First-principles data

Q: What does rev-vdW-DF2 give for the transition state for N diffusion into Si-terminated IrSi(011) (axes b < a < c, 1.3 N atoms/nm², between its most stable site on the surface and that up to 2.15 Å deep) (remark: a whole plane shifted sideways, so it may depend on the slab's size)?
A: The N local-mode frequency, lower of two normal to the migration path, host frozen is 522 cm-1 and the upper transverse-mode frequency of nitrogen in the rigid-lattice approximation is 596 cm-1.

Task: estimate the r2SCAN+rVV10//rev-vdW-DF2 result for the reaction Ru(cymene)(tmm)* → Ru(cymene)* + tmm* on Ru(0001) precovered with 10.1 H per nm² (1.59 nm² cell, cymene: p-cymene, tmm: trimethylenemethane) (remark: the same calculation in rev-vdW-DF2 missed its lab check on clean surfaces' barriers; the search may have missed a lower arrangement of the layer; the path may rise further; any barrier to entering the layer is left out; only an estimate, as no saddle converged).
Answer: apparent activation energy relative to the gas-phase reactant -1.56 eV

Task: estimate the a mean-field microkinetic model on RPBE//rev-vdW-DF2 (worse than guessing on published processes) result for thermal ALD of iridium on the Ir(111) surface from sequential doses of (methylcyclopentadienyl)(1,3-cyclohexadiene)iridium(I) and (CH3)2NNH2 (doses: 10 Pa for 2 s then 100 Pa for 10 s, with 5 s purges, chd: 1,3-cyclohexadiene) (remark: this model missed its lab check; the model has no sink for the precursor's carbon, so any that stays limits growth; no growth of Ir, with solid C favoured; that may be false, as this functional puts deposition too far uphill).
Answer: net Ir GPC at 100 °C 0.00 atoms/nm² and net Ir GPC at 200 °C 0.00 atoms/nm²

Task: estimate the TASK result for fcc Ca (space group Fm-3m) (remark: not checked against measurements).
Answer: SF, summed over both spins 18.5 Å⁻², average Fermi velocity 6.13 ×10⁵ m/s and DOS at EF 1.02 states/(eV atom)

Task: estimate the r2SCAN+rVV10 result for one CO2 molecule in porous OSG low-k dielectric (SiCOH) with Si:CH3 = 3:2 (represented by Si27C18O45H54) (bottleneck of one cell, d(center–nearest atom) = 2.25 Å in the unperturbed host, guest–host d_min = 2.63 Å for O···H) (remark: not checked against measurements; the glass is a bond-switching model; the gas only turns or shifts at the saddle; the top is approximate, as no saddle converged).
Answer: permeation energy barrier ΔE_perm (top of the easiest pathway through the glass, with the free gas as zero) -0.20 eV, migration barrier from the lowest-energy site to the highest saddle point on the most favorable path through the glass 0.24 eV and zero-point contribution to the permeation barrier 0.02 eV

Q: What does ωB97M-V//ωB97X-D3(BJ) give for the gas-phase dissociation Mo(NtBu)2(NMe2)2⁺ → Mo(NtBu)2(NMe2) + NMe2⁺ (remark: not checked against measurements; a ground state's spin is unsure; the ion is taken intact, though it has a lower isomer)?
A: The dissociation energy (T = 0 K) is 5.01 eV.

Q: What does ωB97M-V/SMD//B3LYP-D4 give for the aqueous cleavage of the Si-N bond of Si(NHSiH3)2F-NHSiH3 (a cluster model of silicon nitride) by NH2O⁻ (3 further explicit waters, etchant at 1 mol/L, associative path) (remark: this method missed its lab check; the change with temperature is unreliable; ωB97M-V's Si-N barriers are far below those from measured etch rates)?
A: The maximum Gibbs energy rise from the reactants or any minimum to a later transition state at 80 °C is 58.9 kJ mol⁻¹ and the lg(k/s⁻¹) per bond from Eyring theory at 80 °C and c(etchant) = 1 mol/L is 4.2.

Task: estimate the DFT (PBEsol) result for monoclinic (P21/c) ZrO2 with Gd on 12.5% of the cation sites and compensating vacancies on 3.12% of the O sites (stress-free, one quasi-random Zr28Gd4O62 cell) (remark: not checked against measurements).
Answer: pseudocubic short-axis length 5.180 angstrom, bpc (apc ≤ bpc ≤ cpc) 5.234 angstrom and longest pseudocubic lattice constant 5.330 angstrom

Task: estimate the ωB97M(2)//PBE0-D3(BJ) result for the gas-phase reaction BiH2(OMe) → BiH3 + HCHO (remark: not checked against measurements).
Answer: ΔH_rxn at 298 K 80.8 kJ mol⁻¹

Task: estimate the harmonic transition-state theory on optB88-vdW//rev-vdW-DF2 result for the reaction SiBrN(CH3)2* → N(CH3)2* + SiBr* on Si-terminated tetragonal MoSi2(112) (remark: the same calculation in rev-vdW-DF2 missed its lab check on barriers; the surface itself rearranges).
Answer: log10 of the reverse rate coefficient in s⁻¹ per surface site at 300 °C, for unit coverages of the reacting species 10.7

Q: What does r2SCAN+rVV10 give for the reaction Ti-O + H2O → Ti-OH + H-O of one molecule with one Ti-O bond in amorphous TiSi2O6 network (for cleavage of one 2.18 Å bond chosen for its low transition- and final-state energies, with attack on Ti bound to 6 O and the leaving O bridging 3 Ti at 92° and 98° to the cleaved bond) (remark: barely checked against measurements; a learned potential made the glass; other bonds change too; probably about 0.2 eV too low, to judge by coupled cluster on molecules; the search is unsure in glasses with a metal)?
A: The ETS (vs. free gas + empty glass) is -0.59 eV and the activation barrier ΔE‡ referenced to the molecule's most stable precursor state at the bond is 0.51 eV.

Task: estimate the B3LYP-D4/C-PCM result for the intermediate in the aqueous cleavage of the Si-Si bond of SiH2(SiH3)-SiH3 (a cluster model of silicon) by H2F3⁻ (3 further explicit waters, etchant at 1 mol/L, associative path; at this point: adduct).
Answer: r(Si–Si_leaving) 2.346 angstrom, silicon–fluorine distance in the new bond 1.935 angstrom and entering group–reaction centre–leaving group bond angle 90 degrees

Q: What does DFT (r2SCAN) give for orthorhombic AuLu2 (space group Pnma, no. 62) (after r2SCAN structural relaxation, unit cell with b < a < c)?
A: The areal ballistic conductance for transport normal to the (111) plane is 0.241 ×10¹⁵ S/m².

Q: What does RPBE//rev-vdW-DF2 give for Mo(NH2)I2* dissociation to Mo(NH)I2* and H* on the Mo/N termination of β-Mo2N(001) (remark: this method puts whole depositions too far uphill; the program warned about an electronic state)?
A: The energy of reaction with all species adsorbed separately is 0.02 eV.

Task: estimate the rev-vdW-DF2 result for SiHCl3 adsorbed on Si-terminated Mo3Si(110) (remark: this method missed its lab check on binding energies).
Answer: adsorption free energy in the harmonic approximation at 200 °C and 10 Pa 0.69 eV, adsorption free energy in the harmonic approximation at 300 °C and 10 Pa 0.93 eV and adsorption free energy in the harmonic approximation at 400 °C and 10 Pa 1.16 eV

Q: What does DFT (r2SCAN) give for an O atom (bonded to 2 Ga and 1 Zn; 2.99 Å from the defect) at an O vacancy (charge 0; the missing O was bonded to 2 Ga and 1 Zn; nearest metals Zn at 1.6 Å, Ga at 1.6 Å, Ga at 2.7 Å, Zn at 3.7 Å and Ga at 3.7 Å) in amorphous Ga-Zn oxide (Ga:Zn = 1:1) (remark: such values missed their lab check; a learned potential made the glass)?
A: The C_Q(¹⁷O) is 5.95 MHz and the electric-field-gradient (EFG) asymmetry η is 0.58.

Q: What does RPBE-D3//r2SCAN+rVV10 give for SiH4 on β-Si3N4(0001) with surface coverages of 6.0 OH/nm² and 6.0 NH/nm² (associative (non-dissociative) adsorption at 0.67 nm⁻²) (remark: not checked against measurements; the surface is metastable, as it has a lower form)?
A: The adsorption energy, defined as E(adsorbate/surface) − E(surface) − E(free adsorbate) is -0.26 eV.

Task: estimate the scalar-relativistic MP2 result for the sulfur–tungsten neutral-atom pair in isolation (lowest electronic state found, relative to the separated-atom limit) (remark: not checked against measurements; lacks spin-orbit coupling, which matters here).
Answer: interatomic potential energy U(r) at r = 1.5 Å 7.475 eV and interatomic potential energy U(r) at r = 1.6 Å 2.016 eV

Task: estimate the scalar-relativistic CCSD(T) result for the neon–krypton neutral-atom pair in isolation (head-on impact, CM-frame energies, lowest electronic state obtained) (remark: the same calculation in r2SCAN missed its lab check on noble gases' repulsion below 80 eV).
Answer: minimum approach distance at an energy of 1 eV 2.212 angstrom, minimum approach distance at an energy of 3 eV 1.916 angstrom, minimum approach distance at an energy of 10 eV 1.571 angstrom, minimum approach distance at an energy of 30 eV 1.220 angstrom, minimum approach distance at an energy of 100 eV 0.898 angstrom and minimum approach distance at an energy of 300 eV 0.676 angstrom

Q: What does DLPNO-CCSD(T)/CBS//B3LYP-D4 plus ωB97M-V/SMD solvation give for Ge–H bond rupture in aqueous medium with F⁻ as the etching species (SiGe represented by the cluster Ge(SiH3)(OH)2–H) (3 added explicit waters, c(etchant) = 1 mol/L, along the associative path) (remark: this method missed its lab check; ωB97M-V's barriers for Ge and SiGe are far above those from measured etch rates)?
A: The maximum Gibbs energy rise from the reactants or any minimum to a later transition state at 25 °C is 144.2 kJ mol⁻¹ and the lg(k/s⁻¹) per bond from Eyring theory at 25 °C and c(etchant) = 1 mol/L is -12.5.

Q: What does optB88-vdW//rev-vdW-DF2 give for the surface reaction AlH(CH3)_ads → AlH_ads + CH3_ads on RuAl(100), Al termination (remark: the same calculation in rev-vdW-DF2 missed its lab check)?
A: The forward activation barrier from the adsorbed reactant is 0.38 eV.

Task: estimate the harmonic transition-state theory on RPBE//rev-vdW-DF2 result for CH3CC* → CH2CC* + H* on Ni(111).
Answer: log10 of the forward rate coefficient in s⁻¹ at 200 °C 3.9, log10 of the forward rate coefficient in s⁻¹ at 300 °C 5.4, log10 of the forward rate coefficient in s⁻¹ at 400 °C 6.5 and log10 of the reverse rate coefficient in s⁻¹ per surface site at 300 °C, for unit coverages of the reacting species 8.1

Q: What does LAK on r2SCAN geometries give for an In atom (bonded to 4 O and 1 H; to 6 O without the defect; 1.92 Å from the defect) at an O vacancy holding one H (charge -1; as H on metal; the missing O was bonded to 1 In, 1 Ga and 2 Zn; nearest metals Zn at 1.7 Å, Zn at 1.8 Å, Ga at 1.8 Å, In at 2.6 Å and Zn at 3.3 Å) in amorphous InGaZnO4 generated with a cooling rate of 270 K/ps (remark: such values missed their lab check, which had only other elements; a learned potential made the glass; it may ionize in a larger cell; metals trap two of the electrons, and in HSE06 such forms are almost never as stable as charge +1)?
A: The quadrupole coupling constant C_Q of ¹¹⁵In is 210 MHz.

Q: What does r2SCAN+rVV10 give for free-standing SnO2 in the rutile structure (P42/mnm, (100) slab, thickness = 6 cation layers) (bare slab subjected to a biaxial strain of +2%) (remark: not checked against measurements; the k-mesh can miss a band edge)?
A: The mean electron affinity χ of the two faces, referenced to the bulk conduction band minimum is 6.76 eV.

Task: estimate the r2SCAN-D4//ωB97X-D3(BJ) result for the gas-phase dissociative ionization e⁻ + HfF(OH)2 → Hf(OH)2 + F⁺ + 2 e⁻ (remark: not checked against measurements).
Answer: minimum energy thermochemically required for the reaction at 0 K 24.71 eV

Q: What does hybrid DFT (HSE06) give for cubic Li2PtSb (space group F-43m, no. 216) (structure optimized with r2SCAN)?
A: The ρ₀ × λ, isotropic constant electron mean free path is 11.6 ×10⁻¹⁶ Ω m².

Task: estimate the ωB97M-V//ωB97X-D3(BJ) result for ZrF4 + SiH2Cl2 → ZrClF3 + SiH2ClF (gas-phase ligand exchange).
Answer: ratio of the Eckart tunneling-corrected to the uncorrected rate constant for the highest TS at 100 °C 1, ratio of the Eckart tunneling-corrected to the uncorrected rate constant for the highest TS at 200 °C 1, ratio of the Eckart tunneling-corrected to the uncorrected rate constant for the highest TS at 300 °C 1 and ratio of the Eckart tunneling-corrected to the uncorrected rate constant for the highest TS at 400 °C 1

Task: estimate the ωB97X-D3(BJ) result for gaseous HfCl4(PMe3)⁺ (doublet, cation of: tetrachloro(trimethylphosphine)hafnium).
Answer: largest chlorine–hafnium–phosphorus bond angle 180 degrees

Q: What does harmonic transition-state theory on RPBE//rev-vdW-DF2 give for the reaction CHCHCHCHC* → CHCCHCHC* + H* on W(110)?
A: The log10 of the forward rate coefficient in s⁻¹ at 200 °C is 9.8, the log10 of the forward rate coefficient in s⁻¹ at 300 °C is 10.3, the log10 of the forward rate coefficient in s⁻¹ at 400 °C is 10.7 and the log10 of the reverse rate coefficient in s⁻¹ per surface site at 300 °C, for unit coverages of the reacting species is 2.4.

Task: estimate the CCSD(T)//ωB97X-D3(BJ) result for cleavage of the SiBr2I–Br bond in gas-phase SiBr3I (remark: not checked against measurements).
Answer: D_0 3.68 eV

Q: What does r2SCAN + defect scattering theory give for Ca on Mo's site in Mo (space group Im-3m)?
A: The residual resistivity per atomic percent in the dilute limit is 3.94 μΩ cm per at.%.

Task: estimate the hybrid DFT (HSE06) result for an O atom (bonded to 2 Si at 1.63 to 1.71 Å and 1 Y at 2.41 Å; 1.2 Å into the amorphous SiO2 from the interface) in a stack of amorphous Y2O3/amorphous SiO2 heterostructure (remark: one small model of the interface).
Answer: ground-state IAO charge of O -0.88 e